Crystal & System & Method & Remark & Migration barrier for the domain-wall step through the defect, easier direction [eV] & Migration barrier for the domain-wall step through the defect, harder direction [eV] & Overall migration barrier of the domain wall past the defect in the easier direction [eV] & ΔE_barrier for the DW to pass the defect, overall, harder direction [eV] \\
\hline
a vacancy of O at the 180° domain wall on (010) in polar orthorhombic (Pca21) HfO2 & with the tetragonal pattern reversed and the polar layers in register, which is locally Pbca, charge +1, defect at (0.25, 0.25, 0.25) of the non-polar parent's cell, 4-fold O site, one defect per 53 Å² of wall, wall moving with oxygen crossing the cation plane & r²SCAN on r²SCAN+rVV10 geometries & not checked against measurements; uncorrected for its images' field, which can attract the wall & 1.061 & 1.107 & 1.130 & 1.131 \\